Calculated properties

crystal & symmetry & case & method & remark & result \\
\hline
orthorhombic I₅LiNa₄ (100) surface & Immm, #71 & 8.9 Å film & hybrid DFT (HSE06) & - & calculated lowest direct bandgap 4.297 eV \\
tetragonal Ga₂SeSi (110) surface & I-42d, #122 & 8.0 Å film & optPBE-vdW & doubtful: it includes the strain energy of another functional's geometry & surface energy 0.70 J m⁻² \\